Calculations on Zr3Pd4Bi4 (I-42m) with r2SCAN (remark: signs depend on the cell's orientation) yield a bare electronic contribution to r41 of 4.16 pm/V and a bare electronic contribution to r63 of 4.02 pm/V.
With r2SCAN, we obtain for monoclinic Al₂As₃Ga (No. 9) (remark: signs depend on the cell's orientation) a bare electronic contribution to r33 of 2.47 pm/V, a bare electronic contribution to r21 of 1.69 pm/V, a bare electronic contribution to r62 of 1.69 pm/V, a bare electronic contribution to r11 of -1.69 pm/V, a bare electronic contribution to r42 of -1.19 pm/V and a bare electronic contribution to r51 of -1.19 pm/V.
With r2SCAN, we obtain for hexagonal molybdenum trioxide (No. 173) (remark: signs depend on the cell's orientation) a bare electronic contribution to r33 of -5.54 pm/V, a bare electronic contribution to r51 of -3.27 pm/V, a bare electronic contribution to r13 of -2.99 pm/V and a bare electronic contribution to r41 of 0.00 pm/V.
With r2SCAN, we obtain for MgZn3O4 (Cm) (remark: signs depend on the cell's orientation) a bare electronic contribution to r51 of -1.70 pm/V, a bare electronic contribution to r13 of -1.69 pm/V, a bare electronic contribution to r11 of -1.29 pm/V, a bare electronic contribution to r21 of 1.14 pm/V, a bare electronic contribution to r33 of 1.30 pm/V and a bare electronic contribution to r62 of 1.14 pm/V.
With r2SCAN, we obtain for tetragonal BCu₂GaSe₄ (No. 82) (remark: signs depend on the cell's orientation) a bare electronic contribution to r51 of 2.16 pm/V, a bare electronic contribution to r41 of 1.38 pm/V, a bare electronic contribution to r13 of 2.18 pm/V and a bare electronic contribution to r63 of 1.40 pm/V.
With r2SCAN, we obtain for tetragonal Ga₂GeN₄Zn (No. 121) (remark: signs depend on the cell's orientation) a bare electronic contribution to r63 of 0.67 pm/V and a bare electronic contribution to r41 of 0.67 pm/V.
With r2SCAN, we obtain for SnB4O7 (Pmn21) (remark: signs depend on the cell's orientation) a bare electronic contribution to r33 of -0.17 pm/V, a bare electronic contribution to r42 of 0.58 pm/V, a bare electronic contribution to r13 of 0.50 pm/V, a bare electronic contribution to r51 of 0.51 pm/V and a bare electronic contribution to r23 of 0.57 pm/V.
With r2SCAN and r2SCAN+rVV10, we obtain for monoclinic Au₂CaF₁₂ (No. 5) (remark: signs depend on the cell's orientation) a bare electronic contribution to r61 of -0.05 pm/V, a bare electronic contribution to r32 of -0.04 pm/V, a bare electronic contribution to r43 of -0.04 pm/V, a bare electronic contribution to r52 of -0.03 pm/V, a bare electronic contribution to r22 of 0.08 pm/V and a bare electronic contribution to r12 of -0.05 pm/V.
Calculations on tetragonal CdClO₁₅Rb₄V₅ (No. 75) with r2SCAN (remark: signs depend on the cell's orientation) yield a bare electronic contribution to r51 of -1.90 pm/V, a bare electronic contribution to r13 of -1.48 pm/V, a bare electronic contribution to r33 of -0.40 pm/V and a bare electronic contribution to r41 of 0.00 pm/V.
Calculations on MgTi2O5 (Cmc21) with r2SCAN (remark: signs depend on the cell's orientation) yield a bare electronic contribution to r33 of -0.70 pm/V, a bare electronic contribution to r13 of 0.02 pm/V, a bare electronic contribution to r42 of -0.02 pm/V, a bare electronic contribution to r51 of 0.02 pm/V and a bare electronic contribution to r23 of -0.02 pm/V.
Calculations on orthorhombic Rb₂Se₂Te (No. 36) with r2SCAN and r2SCAN+rVV10 (remark: signs depend on the cell's orientation) yield a bare electronic contribution to r33 of 28.3 pm/V, a bare electronic contribution to r51 of 25.8 pm/V, a bare electronic contribution to r13 of 22.1 pm/V, a bare electronic contribution to r42 of 1.19 pm/V and a bare electronic contribution to r23 of 2.35 pm/V.
With r2SCAN and r2SCAN+rVV10, we obtain for Sn3GeSe4 (Pm) (remark: signs depend on the cell's orientation) a bare electronic contribution to r33 of 0.32 pm/V, a bare electronic contribution to r11 of -0.73 pm/V, a bare electronic contribution to r62 of -1.78 pm/V, a bare electronic contribution to r31 of -0.28 pm/V, a bare electronic contribution to r51 of -0.18 pm/V and a bare electronic contribution to r23 of -0.42 pm/V.
Calculations on Zn4P6N12S (I-43m) with r2SCAN (remark: signs depend on the cell's orientation) yield a bare electronic contribution to r41 of -0.68 pm/V.
With r2SCAN, we obtain for MgZn2Se3 (Cc) (remark: signs depend on the cell's orientation) a bare electronic contribution to r33 of 2.16 pm/V, a bare electronic contribution to r62 of 1.46 pm/V, a bare electronic contribution to r11 of -1.45 pm/V, a bare electronic contribution to r21 of 1.47 pm/V, a bare electronic contribution to r42 of -1.04 pm/V and a bare electronic contribution to r23 of -1.06 pm/V.
With r2SCAN, we obtain for rhombohedral ordered LiTa₀.₅Nb₀.₅O₃ (No. 146) (remark: signs depend on the cell's orientation) a bare electronic contribution to r33 of 3.37 pm/V, a bare electronic contribution to r51 of 0.77 pm/V, a bare electronic contribution to r13 of 0.76 pm/V, a bare electronic contribution to r22 of 0.01 pm/V, a bare electronic contribution to r11 of -0.08 pm/V and a bare electronic contribution to r41 of 0.00 pm/V.
With r2SCAN and r2SCAN+rVV10, we obtain for orthorhombic BiMgPSr₂ (No. 36) (remark: signs depend on the cell's orientation) a bare electronic contribution to r23 of 0.92 pm/V, a bare electronic contribution to r42 of 0.97 pm/V, a bare electronic contribution to r51 of -0.75 pm/V, a bare electronic contribution to r33 of -0.01 pm/V and a bare electronic contribution to r13 of -0.69 pm/V.
Calculations on In3PS3 (Pmn21) with r2SCAN and r2SCAN+rVV10 (remark: signs depend on the cell's orientation) yield a bare electronic contribution to r51 of -2.92 pm/V, a bare electronic contribution to r13 of -2.83 pm/V, a bare electronic contribution to r23 of 2.59 pm/V, a bare electronic contribution to r42 of 2.62 pm/V and a bare electronic contribution to r33 of -0.79 pm/V.
Calculations on tetragonal ordered CdTe₀.₂₅Se₀.₅S₀.₂₅ (No. 121) with r2SCAN and r2SCAN+rVV10 (remark: signs depend on the cell's orientation) yield a bare electronic contribution to r41 of 3.16 pm/V and a bare electronic contribution to r63 of 3.19 pm/V.
Calculations on orthorhombic ordered Hg₀.₅Zn₀.₅S (No. 31) with r2SCAN (remark: signs depend on the cell's orientation) yield a bare electronic contribution to r33 of 3.11 pm/V, a bare electronic contribution to r51 of -1.19 pm/V, a bare electronic contribution to r13 of -1.15 pm/V, a bare electronic contribution to r23 of -0.97 pm/V and a bare electronic contribution to r42 of -1.02 pm/V.
With r2SCAN and r2SCAN+rVV10, we obtain for tetragonal GaInMgSe₄ (No. 82) (remark: signs depend on the cell's orientation) a bare electronic contribution to r41 of 2.85 pm/V, a bare electronic contribution to r63 of 2.98 pm/V, a bare electronic contribution to r13 of 0.02 pm/V and a bare electronic contribution to r51 of 0.02 pm/V.
Calculations on rhombohedral GaO₆SbZn₂ (No. 146) with r2SCAN (remark: signs depend on the cell's orientation) yield a bare electronic contribution to r13 of -0.26 pm/V, a bare electronic contribution to r51 of -0.27 pm/V, a bare electronic contribution to r11 of -0.14 pm/V, a bare electronic contribution to r22 of -0.11 pm/V, a bare electronic contribution to r33 of 0.04 pm/V and a bare electronic contribution to r41 of 0.00 pm/V.
Calculations on tetragonal ordered CdGe₀.₅Si₀.₅P₂ (No. 82) with r2SCAN (remark: signs depend on the cell's orientation) yield a bare electronic contribution to r41 of -3.81 pm/V, a bare electronic contribution to r63 of -3.78 pm/V, a bare electronic contribution to r51 of 0.53 pm/V and a bare electronic contribution to r13 of 0.53 pm/V.
Calculations on tetragonal Ag₂CuPS₄ (No. 82) with r2SCAN (remark: signs depend on the cell's orientation) yield a bare electronic contribution to r63 of -1.31 pm/V, a bare electronic contribution to r13 of -1.77 pm/V, a bare electronic contribution to r41 of -1.34 pm/V and a bare electronic contribution to r51 of -1.82 pm/V.
With r2SCAN, we obtain for Ba4Ta2WO12 (R3m) (remark: signs depend on the cell's orientation) a bare electronic contribution to r51 of -0.42 pm/V, a bare electronic contribution to r22 of -0.31 pm/V, a bare electronic contribution to r13 of -0.38 pm/V and a bare electronic contribution to r33 of 0.44 pm/V.